Simulation summary

When La4MoSeS2Te8 (space group Cm) is calculated with rev-vdW-DF2 (remark: doubtful: the cell and its end members may not have kept one structure), the energy of mixing from La2SeSTe4 and La2MoSTe4 in the Amm2 structure is 16.77 meV/atom.